a free-standing ZrO2 slab (parent phase: monoclinic P21/c, orientation: (110), cation layers: 8) (surface loading of 4 H2O for every 39 Å² of each face) was studied in one-shot HSE06 on r²SCAN+rVV10 orbitals and geometries (remark: the same calculation in r2SCAN+rVV10 missed its lab check), where its surface energy γ (mean of both faces, relative to the crystal and free H2O at 0 K) equals -0.45 J/m2 and its energy of adsorption on the initially bare film, per H2O (negative when energetically favoured) equals -1.097 eV.